formula, system, functional, remark, result
substitutional W on the Al site at the Al₃Sc(111)/Ru(0001) coincidence interface, "one solute atom per 0.87 nm², matched at 3:13 surface cells, rotated by 16.1°, Ru strained by 2.7% and 2.7%", r²SCAN, "not checked against measurements; an idealized interface, with no sites tried inside the Ru", energy change on moving the solute from a substitutional site in bulk Al₃Sc to the most stable segregation site -0.18 eV
substitutional W on Sc sites at the Al₃Sc(111)/O-terminated α-quartz SiO₂(0001) coincidence interface, "substituting on the most open Sc site, one solute atom per 0.87 nm², matched at 3:4 surface cells, rotated by 30°, SiO2 strained by 1.7% and 1.7%", r²SCAN, "not checked against measurements; an idealized interface, with no sites tried inside the SiO2; the partner has distorted; a lower structure may exist", ΔE_seg from a substitutional site in bulk Al₃Sc (negative = attractive) -0.61 eV
Co substituting for Al at the Σ5 (310)[001] symmetric tilt grain boundary in L1_2-Al₃Sc, one solute atom per 1.06 nm², RPBE, not checked against measurements, energy change on moving the solute from a substitutional site in bulk Al₃Sc to the most stable segregation site -1.28 eV